Computed values

compound  system  method  remark  Fermi level above the 4H-SiC VBM at which charge states 0 and -1 have equal formation energy [eV]
interstitial H near the interface of nitrided SiO2 on 4H-SiC(11-20)  5.3 Å into the 4H-SiC from interface 2, bonded to 1 C + 1 Si at charge +1, bonded to 4 Si at charge -1  r²SCAN  one site in one model; a metastable level in HSE06; its depth differs with its charge; the same calculation in HSE06 missed its lab check  0.84